{"compound": "reaction Ru(PhEt)(chd)* → Ru(cyclo[CH2CHCHCHCHCH])(PhEt)* + H* on Ru(0001) precovered with 3.8 NH per nm²", "system": "1.59 nm² cell, PhEt: ethylbenzene, chd: 1,3-cyclohexadiene", "method": "RPBE//rev-vdW-DF2", "change in transition-state energy from the clean surface, with both energies relative to the gas [eV]": 0.81}